DFT results

We ran r2SCAN on monoclinic Nb<sub>2</sub>VMn<sub>6</sub> (space group Cm) and found that its shear modulus G is 84 GPa and its Young's modulus E is 191 GPa.

We ran r2SCAN on orthorhombic Fe<sub>5</sub>OsAl<sub>2</sub> (space group Immm) and found that its shear modulus G is 65 GPa and its Young's modulus E is 174 GPa.